trigonal MgBe2P2 [P-3m1] by LAK -> density 2.43 g/cm3
orthorhombic ZrGeTe3Se [Pnma] by r2SCAN+rVV10 -> density 5.68 g/cm3, crystal binding energy relative to isolated atoms 4.04 eV/atom